Ag5F3Br2 (C2/m), neutral interstitial Ag (Ag(i)), 30-atom cell, chemical potentials of the pure elements
functional: MACE-MPA-0+D3(BJ) (machine-learned potential)
formation energy: 0.8 eV

ordered Hg0.125Zn0.875S0.875Te0.125 (Pm), Ag at the Zn position (Ag(Zn)) (site 7 of 7), 1 out of 14
functional: r²SCAN
lattice parameter a: 6.862 angstrom
b lattice parameter: 3.848 angstrom
c-axis lattice parameter: 13.00 angstrom
mean distance between the dopant and its 4 nearest neighbours: 2.561 angstrom
per-atom volume change ΔV/V0: 0.361 %

TiRuFeGe (110) surface (F-43m), thickness t = 8.3 Å
functional: r2SCAN+rVV10
remark: doubtful: the cells may be in different spin or electronic states, so their differences needn't come from the stated change
surface energy σ: 2.8 J/m²

ZrIr2Cu (P4/mmm)
functional: mBEEF
formation energy from the elements: -0.6 eV/atom

MnAuO3 (P21/m)
functional: GGA-PBEsol
remark: not the ground state
lowest ω_opt(Γ) (< 0 if imaginary): 106.5 cm⁻¹

Al5N4As (Cm)
functional: TM
electronic DOS in a window of about ±0.4 eV centered on the Fermi energy: 0.089 states/eV per atom

MgNi3F8 (R-3m), nanosheet, number of layers: 2
functional: rev-vdW-DF2
E_vac − E_VBM: 7.4 eV

Ta5W (Cmmm), neutral Ta vacancy (V(Ta)) (next to 12 Ta and 2 W), in the tantalum-rich limit, using a cell of 24 atoms
functional: PET-MAD-S 1.6 (machine-learned potential)
formation energy: 3.3 eV

Mg4Bi3 (I-43d), neutral C interstitial (C(i)), in the bismuth-rich limit, using a cell of 28 atoms
functional: GGA-PBEsol
formation energy: 2.5 eV

ScMnGe (001) surface (P4/nmm), thickness t = 13.4 Å
functional: LDA
electronic DOS in a window of about ±0.2 eV centered on the Fermi energy: 0.651 states/eV per atom
spin polarization near EF: -23.33 %
maximum spin magnetic moment on a single atom: 1.931 μ_B

ruthenium monoboride (100) surface (Immm), thickness t = 7.2 Å
functional: r2SCAN+SOC
work function Φ: 4.8 eV

Co10CuNi (Cm)
functional: r²SCAN
total magnetic moment per atom: 1.5 Bohr magnetons per atom

RuCu2O5 (C2/m), neutral O vacancy (4-fold site), 32-atom cell
functional: r2SCAN+D3(BJ)
electronic DOS in a window of about ±0.4 eV centered on the Fermi energy: 0.589 states/eV per atom

Mg3Y3PtSi2 (P-62m), (10-10) surface, 18.6 Å film
functional: r2SCAN+SOC
work function Φ: 2.9 eV

Ca2MgIn6, (10-10) slab, ≈11-Å-thick layer, indices in the ordered crystal's lattice basis
functional: r²SCAN
work function Φ: 3.5 eV

ZrTi4N2 (R-3m), neutral Ti vacancy (V(Ti)) (site 1 of 2), supercell of 28 atoms
functional: HSE06
electronic DOS in a window of about ±0.4 eV centered on the Fermi energy: 0.599 states/eV per atom